DFT results

Crystal	System	Method	Remark	Harmonic frequency [cm⁻¹]
α-cristobalite SiO2(101) slab bearing 4.9 single silanols (≡Si-OH) per square nanometer of surface	loss peak (mostly the umbrella of CH3 bonded to Si) in the infrared difference spectrum (after less before, reacting groups only, field normal to the surface, 20 cm-1 line width) of the step O-SiMe3* + WF6 → O-WF5* + SiMe3F (earlier: SiMe3(NMe2) binds at O-H and loses NMe2 as HNMe2), 1.6 nm² supercell	r2SCAN+rVV10	such values missed their lab check in r2SCAN+rVV10; the product may have lower forms	1275